Computed values

crystal & space group & system & theory & remark & result \\
\hline
tetragonal Ti2InAlC (titanium indium aluminum carbide) & P4/mmm, #123 & - & rMS-RPBEl & - & V/N 15.0 A^3/atom \\
cubic Mg2AlNbO6 (magnesium aluminum niobium oxide) & Fm-3m, #225 & - & r²SCAN & - & electron effective mass m* 0.35 m_e \\
CaIn2O4 & Cmcm & - & GGA-PBEsol & - & polycrystalline shear modulus in the Voigt-Reuss-Hill approximation 65.70 GPa; Young's modulus (Voigt–Reuss–Hill average) 171.5 GPa; VRH Poisson's ratio 0.305; longitudinal wave speed cL in a polycrystal 6.101 km s⁻¹; polycrystalline transverse sound velocity 3.232 km s⁻¹ \\
orthorhombic ordered Sn0.5Si0.125Ge0.375 & Pmm2, #25 & - & rSCAN & - & density of states within about 0.2 eV of the Fermi energy 0.069 states/eV per atom \\
HgZn5Se6 & P3m1 & on the lattice of HgZn5S6 & r²SCAN & - & average nearest-neighbor distance ⟨dNN⟩ 2.350 angstrom; ⟨dNN⟩ (Se site, 4-fold coordination) 2.376 angstrom \\
tetragonal Sr4Bi2O (strontium bismuth oxide) & I4mm, #107 & - & DFT-LDA & - & calculated bandgap 0.77 eV \\
MoTi3CN & Amm2 & - & HSE & without LO-TO splitting & highest-frequency Γ mode without LO–TO splitting 752 1/cm \\
tetragonal intermetallic TaMoW6 & P4/mmm, #123 & - & r²SCAN & - & calculated bandgap 0.00 eV \\
orthorhombic NbWSbP & Imm2, #44 & - & PET-OMat-S (machine-learned potential) & - & V/N 18.1 A^3/atom \\
rhombohedral NaLaIn2Cl6 (sodium lanthanum indium chloride) & R3, #146 & - & PET-OMAD-S (machine-learned potential) & - & formation energy from the elements -1.51 eV atom⁻¹ \\
tetragonal ordered Cd0.5Zn0.5SnAs2 & I-4, #82 & at a pressure of 1.5 GPa & HSE & - & calculated bandgap 0.57 eV \\
tetragonal intermetallic ZrAuAg2 & I4/mmm, #139 & - & GGA-PBEsol & - & c13 128.6 GPa; c33 161.4 GPa; c44 76.61 GPa; intraband plasma frequency ωp (isotropic average) 4.340 eV; Drude plasma frequency for light polarized in the basal plane 4.771 eV; c-axis Drude plasma frequency 3.315 eV \\